{"compound": "hydroxylated (101) face of α-cristobalite SiO2 with 4.9 OH nm⁻² present as single silanols", "system": "band of the O-H stretch of hydrogen-bonded OH bonded to Si (the lower in wavenumber of 2 such; one mode per cell) at the reacting site after the step Hf-O-H* + GaMe3 → Hf-O-GaMe2* + CH4 (earlier: HfCl4 binds at O-H and loses Cl as HCl, then H2O replaces the grafted group's Cl with OH, releasing HCl (three times)), 1.6 nm² per periodic cell", "method": "DFT-PBEsol", "remark": "the product may have lower forms", "bond length averaged over the stretching bonds [angstrom]": 1.019}
{"compound": "adsorbate-free Co(0001)", "system": "band of the symmetric Co-O stretch of O bonded to three Co (one mode per cell) at the reacting site after the step MoO2Cl2 → MoOCl2* + O*, 0.8 nm² per periodic cell", "method": "rev-vdW-DF2", "remark": "the product may have lower forms", "bond length averaged over the stretching bonds [angstrom]": 1.851}
{"compound": "Si(110) with adsorbed H covering the rest of the surface", "system": "band of the Si-H stretch of SiH bonded to Ge and two Si (one mode per cell) beside the reacting site before the step AsH3(g) → AsH2* + H* (at two bonded surface atoms (bare Ge and bare Ge)), 1.3 nm² per periodic cell", "method": "DFT-PBEsol", "bond length averaged over the stretching bonds [angstrom]": 1.513}
{"compound": "β-Si3N4(0001) with 6.0 OH and 6.0 NH per nm²", "system": "band of the antisymmetric Hf-Cl stretch of Cl bonded to Hf (2 modes per cell) at the reacting site after the step O-H* + HfCl4 → O-HfCl3* + HCl, 1.5 nm² cell", "method": "rev-vdW-DF2", "remark": "the product may have lower forms", "bond length averaged over the stretching bonds [angstrom]": 2.320}
{"compound": "adsorbate-free Cu(110)", "system": "band of the symmetric C-H stretch of CH3 bonded to Si (3 modes per cell) at the reacting site after the step SiMe3(NMe2) → SiMe3* + NMe2*, 1.1 nm² per periodic cell", "method": "r2SCAN+rVV10", "remark": "the product may have lower forms", "bond length averaged over the stretching bonds [angstrom]": 1.097, "Cartesian IFC between the bonded atoms in the bond direction [eV/Å²]": 29.4}
{"compound": "bare Ru(0001)", "system": "band of the symmetric Ru-F stretch of F bonded to three Ru (one mode per cell) at the reacting site before the step WF5* → WF4* + F* (earlier: WF6 dissociates at its bond to F), 1.0 nm² cell", "method": "rev-vdW-DF2", "bond length averaged over the stretching bonds [angstrom]": 2.255}
{"compound": "adsorbate-free Mo(110)", "system": "band of the symmetric C-H stretch of CH3 bonded to three Mo (one mode per cell) at the reacting site before the step Me* → CH2* + H* (earlier: Me is adsorbed alone), 1.1 nm² per periodic cell", "method": "r2SCAN+rVV10", "bond length averaged over the stretching bonds [angstrom]": 1.121, "Cartesian IFC between the bonded atoms in the bond direction [eV/Å²]": 23.6}
{"compound": "hydroxylated monoclinic HfO2(-111) with terminal and bridging OH densities of 2.3 and 2.3 nm⁻² respectively", "system": "band of the O-H stretch of hydrogen-bonded OH bonded to two Hf (the lower in wavenumber of 2 such; one mode per cell) at the reacting site after the step O-H* + SiCl4 → O-SiCl3* + HCl, 1.3 nm² per periodic cell", "method": "r2SCAN+rVV10", "remark": "the product may have lower forms", "bond length averaged over the stretching bonds [angstrom]": 0.990, "Cartesian IFC between the bonded atoms in the bond direction [eV/Å²]": 36.5, "hydrogen-to-oxygen distance in the hydrogen bond [angstrom]": 1.78}
{"compound": "amorphous InGaZnO4 with 6.9 OH per nm²", "system": "band of the Ti-O stretch of O bonded to Ga and Ti (one mode per cell) at the reacting site after the step O-H* + TiCl4 → O-TiCl3* + HCl, 1.2 nm² cell", "method": "r2SCAN+rVV10", "remark": "one small patch, and a learned potential made the glass; the product may have lower forms", "bond length averaged over the stretching bonds [angstrom]": 1.719, "Cartesian IFC between the bonded atoms in the bond direction [eV/Å²]": 28.7}
{"compound": "Si0.5Ge0.5(100) with each dimer bearing OH at its Si end and H at its Ge end, on alternating sides from dimer to dimer along the row", "system": "band of the Ge-H stretch of GeH bonded to Ge and two Si (one mode per cell) at the reacting site after the step O-H* + Hf(NMe2)4 → O-Hf(NMe2)3* + HNMe2, 1.2 nm² per periodic cell", "method": "r2SCAN+rVV10", "remark": "one random arrangement of the alloy; the product may have lower forms", "bond length averaged over the stretching bonds [angstrom]": 1.549, "Cartesian IFC between the bonded atoms in the bond direction [eV/Å²]": 14.2}
{"compound": "adsorbate-free W(110)", "system": "band of the symmetric W-C stretch of C bonded to Mo, O and three W (mixed with the skeletal bend at C bonded to Mo, O and three W; the higher in wavenumber of 2 such; one mode per cell) at the reacting site after the step Mo(CO)6 → Mo(CO)5* + CO*, 1.1 nm² per periodic cell", "method": "DFT-PBEsol", "remark": "the product may have lower forms", "bond length averaged over the stretching bonds [angstrom]": 2.204}
{"compound": "pristine MgO(100)", "system": "band of the Mg-N stretch of N bonded to two C and Mg (mixed with the skeletal bend at N bonded to two C and Mg; motion of the slab's own bonds; one mode per cell) at the reacting site after the step SiMe3(NMe2) → SiMe3* + NMe2*, 1.4 nm² per periodic cell", "method": "HSE06-D3(BJ)", "remark": "the product may have lower forms", "bond length averaged over the stretching bonds [angstrom]": 2.076}
{"compound": "TiN(111), with a full layer of O in the places of the next N, and H on one O in three", "system": "band of the symmetric C-H stretch of CH3 bonded to Si (3 modes per cell) at the reacting site after the step O-H* + SiMe3(NMe2) → O-SiMe3* + HNMe2, 0.9 nm² cell", "method": "DFT-PBEsol", "remark": "an idealized termination; the product may have lower forms", "bond length averaged over the stretching bonds [angstrom]": 1.104}
{"compound": "bare p(2x2) Ge(100) slab with buckled Ge–Ge dimers", "system": "band of the symmetric N-C stretch of CH3 bonded to N (the lower in wavenumber of 2 such; one mode per cell) at the reacting site after the step Hf(NMe2)4 → Hf(NMe2)3* + NMe2*, 1.3 nm² per periodic cell", "method": "rev-vdW-DF2", "remark": "the product may have lower forms", "bond length averaged over the stretching bonds [angstrom]": 1.477}
{"compound": "hydroxyl-terminated bixbyite Y2O3(111) with 3.1 bridging OH groups per square nanometer", "system": "band of the O-H stretch of OH bonded to three Y (2 modes per cell) at the reacting site before the step O-H* + MoO2Cl2 → O-MoO2Cl* + HCl, 1.9 nm² per periodic cell", "method": "DFT-PBEsol", "bond length averaged over the stretching bonds [angstrom]": 0.971}
{"compound": "fluorinated β-Ga2O3(010), with 2.9 terminal F and 8.7 bridging F per nm²", "system": "band of the antisymmetric Ga-F stretch of F bonded to two Ga (4 modes per cell), 1.4 nm² per periodic cell", "method": "r2SCAN+rVV10", "bond length averaged over the stretching bonds [angstrom]": 1.852}
{"compound": "GaN(10-10), with one NH2 on each top Ga and one H on each top N", "system": "band of the N-H stretch of hydrogen-bonded NH2 bonded to Ga (one mode per cell) at the reacting site after the step N-H* + HfCl4 → N-HfCl3* + HCl, 1.0 nm² cell", "method": "DFT-PBEsol", "remark": "the product may have lower forms", "bond length averaged over the stretching bonds [angstrom]": 1.045}
{"compound": "pristine InP(110)", "system": "band of the In-Cl stretch of Cl bonded to In (one mode per cell) at the reacting site after the step HfCl4 → HfCl3* + Cl*, 1.5 nm² per periodic cell", "method": "rev-vdW-DF2", "remark": "the product may have lower forms", "bond length averaged over the stretching bonds [angstrom]": 2.404}
{"compound": "Ir(111) with 0.25 ML of O in fcc hollows, (2×2)", "system": "band of the antisymmetric C-H stretch of CH2 bonded to C and Ir (one mode per cell) at the reacting site after the step Pt(MeCp)Me3 → C9H15Pt* + H* (Pt(MeCp)Me3 dissociates at a C-H bond of the ring's methyl), 1.0 nm² per periodic cell", "method": "DFT-PBEsol", "remark": "the product may have lower forms", "bond length averaged over the stretching bonds [angstrom]": 1.102}
{"compound": "adsorbate-free Ag(111)", "system": "band of the symmetric Si-C stretch of CH3 bonded to Si (one mode per cell) at the reacting site after the step SiMe3(NMe2) → SiMe3* + NMe2*, 1.2 nm² per periodic cell", "method": "DFT-PBEsol", "remark": "the product may have lower forms", "bond length averaged over the stretching bonds [angstrom]": 1.894}
{"compound": "adsorbate-free Rh(111)", "system": "band of the antisymmetric Mo-F stretch of F bonded to Mo and Rh (the higher in wavenumber of 2 such; one mode per cell) at the reacting site after the step MoF6 → MoF5* + F*, 1.0 nm² per periodic cell", "method": "DFT-PBEsol", "remark": "the product may have lower forms", "bond length averaged over the stretching bonds [angstrom]": 1.960}